Compound  Symmetry  Method  Magnetization M [μB/atom]
buetschliite-type K2Mn(SeO3)2  -  GGA-PBE  0.00
RbTaCl6  #225  r²SCAN+rVV10  0.00
MoNiAs  #189  GGA-PBE  0.00
Na3Li4Ca4Bi5  #82  r²SCAN  0.00